CaAl3Ge [I4mm, tetragonal] by r2SCAN meta-GGA -> distance between the nearest aluminum and germanium atoms 2.53 Å, distance between nearest aluminum atoms 2.60 Å, distance between the nearest calcium and germanium atoms 3.28 Å
Li2Zr2Pt2GaAl [P-4m2] by r2SCAN meta-GGA -> distance between the nearest lithium and gallium atoms 2.72 Å, distance between the nearest lithium and zirconium atoms 2.72 Å, distance between the nearest platinum and aluminum atoms 2.72 Å, distance between the nearest zirconium and platinum atoms 2.72 Å
Pd5Ag5Au2 [C2/m, monoclinic] by r2SCAN meta-GGA -> distance between the nearest palladium and silver atoms 2.79 Å, distance between nearest palladium atoms 2.80 Å, distance between nearest silver atoms 2.81 Å, distance between the nearest palladium and gold atoms 2.82 Å
C7H9N2O4P [P-1] by r2SCAN+rVV10 -> distance between the nearest hydrogen and oxygen atoms 0.99 Å, distance between the nearest hydrogen and nitrogen atoms 1.04 Å, distance between the nearest carbon and hydrogen atoms 1.08 Å, distance between the nearest carbon and nitrogen atoms 1.15 Å, distance between nearest carbon atoms 1.38 Å, distance between the nearest phosphorus and oxygen atoms 1.51 Å
Mg2PtAu4 [I4/mmm] by r2SCAN meta-GGA -> distance between nearest gold atoms 2.79 Å, distance between the nearest magnesium and platinum atoms 2.79 Å
SrPdAu4In [I-4m2, tetragonal] by r2SCAN meta-GGA -> distance between the nearest palladium and indium atoms 2.69 Å, distance between nearest gold atoms 2.83 Å, distance between the nearest strontium and gold atoms 3.13 Å
SrTi2Bi2O [P4/mmm, tetragonal] by r2SCAN meta-GGA -> distance between the nearest titanium and oxygen atoms 2.05 Å, distance between the nearest titanium and bismuth atoms 2.96 Å, distance between the nearest strontium and bismuth atoms 3.52 Å
Sc5P2 [P-1, triclinic] by r2SCAN meta-GGA -> distance between the nearest scandium and phosphorus atoms 2.63 Å
C6H4I2N2O2 [P21/c, monoclinic] by r2SCAN+rVV10 -> distance between the nearest hydrogen and nitrogen atoms 1.01 Å, distance between the nearest carbon and hydrogen atoms 1.08 Å, distance between the nearest oxygen and nitrogen atoms 1.22 Å, distance between the nearest carbon and nitrogen atoms 1.37 Å, distance between nearest carbon atoms 1.38 Å, distance between the nearest carbon and iodine atoms 2.09 Å
Ca2Ni4SiP3 [P4mm, tetragonal] by r2SCAN meta-GGA -> distance between the nearest nickel and phosphorus atoms 2.26 Å, distance between the nearest nickel and silicon atoms 2.29 Å, distance between the nearest calcium and phosphorus atoms 2.99 Å
Cu5Zn3 [Cmmm] by r2SCAN meta-GGA -> distance between the nearest copper and zinc atoms 2.53 Å, distance between nearest copper atoms 2.56 Å
HfAlGe [Cmcm, orthorhombic] by r2SCAN meta-GGA -> distance between nearest aluminum atoms 2.71 Å, distance between the nearest hafnium and germanium atoms 2.73 Å
CH3O7PrS [P43, tetragonal] by r2SCAN+rVV10 -> distance between the nearest hydrogen and oxygen atoms 0.97 Å, distance between the nearest hydrogen and carbon atoms 1.10 Å, distance between the nearest carbon and oxygen atoms 1.26 Å, distance between the nearest sulfur and oxygen atoms 1.47 Å, distance between the nearest praseodymium and oxygen atoms 2.39 Å
Y3Rh2Ge2 [Pbcm, orthorhombic] by r2SCAN meta-GGA -> distance between the nearest rhodium and germanium atoms 2.54 Å, distance between the nearest yttrium and rhodium atoms 2.88 Å, distance between the nearest yttrium and germanium atoms 2.98 Å
TmAlSi [Cmcm, orthorhombic] by r2SCAN meta-GGA -> distance between the nearest aluminum and silicon atoms 2.63 Å, distance between the nearest thulium and silicon atoms 2.86 Å
BiRhTe [P21/c] by r2SCAN meta-GGA -> distance between the nearest rhodium and tellurium atoms 2.64 Å, distance between the nearest bismuth and rhodium atoms 2.71 Å
C2H10MoN2O10S2 [C2/c, monoclinic] by r2SCAN+U+rVV10 -> distance between the nearest nitrogen and hydrogen atoms 1.03 Å, distance between the nearest hydrogen and carbon atoms 1.09 Å, distance between the nearest sulfur and oxygen atoms 1.44 Å, distance between the nearest molybdenum and oxygen atoms 1.70 Å
Rb2PbHgI6 [P1, triclinic] by r2SCAN+rVV10 -> distance between the nearest mercury and iodine atoms 2.78 Å, distance between the nearest lead and iodine atoms 2.97 Å, distance between the nearest rubidium and iodine atoms 3.57 Å
NaAgGaF6 [P42nm] by r2SCAN meta-GGA -> distance between the nearest gallium and fluorine atoms 1.86 Å, distance between the nearest silver and fluorine atoms 2.11 Å, distance between the nearest sodium and fluorine atoms 2.16 Å
TmRhSn [P-62m] by r2SCAN meta-GGA -> distance between the nearest rhodium and tin atoms 2.73 Å, distance between the nearest thulium and rhodium atoms 2.95 Å
Ba2SrAl2Sn2 [Immm] by r2SCAN meta-GGA -> distance between nearest aluminum atoms 2.51 Å, distance between the nearest aluminum and tin atoms 2.74 Å, distance between the nearest barium and tin atoms 3.58 Å, distance between the nearest strontium and aluminum atoms 3.66 Å
Cs2Tm2USe6 [C2/m, monoclinic] by r2SCAN+rVV10 -> distance between the nearest thulium and selenium atoms 2.83 Å, distance between the nearest uranium and selenium atoms 2.84 Å, distance between the nearest cesium and selenium atoms 3.58 Å
Mg6AuAl2 [P-62m] by r2SCAN meta-GGA -> distance between the nearest magnesium and gold atoms 2.73 Å, distance between the nearest magnesium and aluminum atoms 2.91 Å
Y2RuAg [P4/mmm, tetragonal] by r2SCAN meta-GGA -> distance between the nearest yttrium and silver atoms 3.03 Å, distance between the nearest yttrium and ruthenium atoms 3.03 Å
CePd2Al2 [P4/nmm, tetragonal] by r2SCAN meta-GGA -> distance between the nearest palladium and aluminum atoms 2.49 Å, distance between the nearest cerium and palladium atoms 3.32 Å
CoIrCuGe [F-43m] by r2SCAN meta-GGA -> distance between the nearest cobalt and germanium atoms 2.54 Å, distance between the nearest iridium and copper atoms 2.54 Å
Ag3PbCl8 [Cm, monoclinic] by r2SCAN+rVV10 -> distance between the nearest silver and chlorine atoms 2.40 Å, distance between the nearest lead and chlorine atoms 2.84 Å
Ba2CaPbF8 [I4/mmm, tetragonal] by r2SCAN meta-GGA -> distance between the nearest calcium and fluorine atoms 2.43 Å, distance between the nearest lead and fluorine atoms 2.58 Å, distance between the nearest barium and fluorine atoms 2.64 Å
Y4SbAs2Se [P2/m, monoclinic] by r2SCAN+rVV10 -> distance between the nearest yttrium and arsenic atoms 2.88 Å, distance between the nearest yttrium and selenium atoms 2.99 Å, distance between the nearest yttrium and antimony atoms 3.01 Å
Sc4RhGa3 [Pmm2, orthorhombic] by r2SCAN meta-GGA -> distance between nearest gallium atoms 2.63 Å, distance between the nearest scandium and rhodium atoms 2.66 Å, distance between the nearest rhodium and gallium atoms 2.69 Å, distance between the nearest scandium and gallium atoms 2.77 Å
TlFeS2 [C2/m] by r2SCAN meta-GGA -> distance between the nearest iron and sulfur atoms 2.22 Å, distance between the nearest thallium and sulfur atoms 3.11 Å
Ti6FeZn [I4/mmm, tetragonal] by r2SCAN meta-GGA -> distance between the nearest titanium and iron atoms 2.66 Å, distance between the nearest titanium and zinc atoms 2.66 Å, distance between nearest titanium atoms 2.85 Å